ordered AgBr0.25Cl0.75 (space group Pm-3m, No. 221)
functional: LDA
remark: doubtful: the gap is so narrow that the bands may be crossed or inverted
calculated band gap: 0.08 eV

InLuO3 (space group R-3, No. 148), (0001)-oriented surface, 9.8 Å film
functional: r²SCAN
calculated band gap: 2.59 eV

ordered Sc0.5Al0.5N, (11-20) thin film, about 9 Å thick ({110} on the underlying cubic axes), with In for the outermost Al
functional: r²SCAN
calculated band gap: 0.68 eV

ZnCdHg2S3Se (space group Pmm2)
functional: HSE06@PBE
calculated band gap: 0.99 eV

ordered Hf0.5Zr0.5C (space group Pmmn, No. 59), (0 1 0)-oriented surface, 7.0 Å film
functional: PBEsol
calculated band gap: 0.00 eV

TiGeSi (space group C2/c)
functional: vdW-DF2
calculated band gap: 0.00 eV

GeN8Si2SnZn4 (space group P1, No. 1)
functional: r2SCAN0
calculated band gap: 4.11 eV

Ga3InS3Se (space group P3m1, No. 156)
functional: r2SCANh
calculated band gap: 2.15 eV

Al2As2Ga2PSb (space group Cm, No. 8)
functional: HSEsol
calculated band gap: 1.27 eV

Al2CoNi (space group P21, No. 4)
functional: vdW-DF-cx
calculated band gap: 0.00 eV

Sn2Pt2Se5S3, sheet
functional: HSE06@PBE
calculated band gap: 1.46 eV

AlAsInP (space group Cm, No. 8)
functional: HSE06@PBE
calculated band gap: 1.81 eV

AlAs2B, (11-20) thin film, about 9 Å thick ({110} on the underlying cubic axes)
functional: HSE06
calculated band gap: 1.07 eV

3R-tungsten disulphide
functional: HSE03
calculated band gap: 1.26 eV
observed: optical gap = 2.07 eV (3R)

MoNbAs2 (space group P-3m1), (10-10) surface, 8.6 Å film
functional: PBE
calculated band gap: 0.00 eV

Si5C2Ge3 (space group I-4m2)
functional: vdW-DF-cx
calculated band gap: 0.00 eV

In3La (space group Pm-3m, No. 221), (1 1 1)-oriented surface, 5.5 Å film
functional: vdW-DF-C09
calculated band gap: 0.00 eV
observed: bulk In3La (AuCu3 type, Pm-3m): band gap = 0 eV (a metal, no gap)

ordered Mg3P1.5As0.5 (space group R-3m, No. 166)
functional: PBEsol
calculated band gap: 0.47 eV

rock-salt barium sulphide (space group Fm-3m, No. 225), (1 1 0)-oriented surface, 17.8 Å film
functional: PBE0@PBE
calculated band gap: 3.37 eV
observed: bulk BaS (Fm-3m): band gap = 4.0 eV

NiAl3 (space group P21/m), (010) surface, 8.6 Å film
functional: r²SCAN
calculated band gap: 0.00 eV
observed: bulk NiAl3 (Pnma): band gap = 0 eV (metallic, no gap)

MoSeTe (space group P-3m1)
functional: HSE06@PBE
calculated band gap: 0.89 eV

BiCdClS2 (space group Pnma, No. 62)
functional: PBEsol
calculated band gap: 1.91 eV

ordered NiGe0.5Si0.5 (space group Pmc21, No. 26), (0 1 0)-oriented surface, 11.3 Å film
functional: PBEsol
calculated band gap: 0.00 eV

Na2TaNbO6 (space group R-3), (11-20) surface, 11.1 Å film
functional: PBE0@PBE
calculated band gap: 5.37 eV